According to DFT-LDA, HfPtS$_4$ (No. 10) (remark: doubtful: it includes the strain energy of another functional's geometry) has a formation energy of -1.02 eV/atom.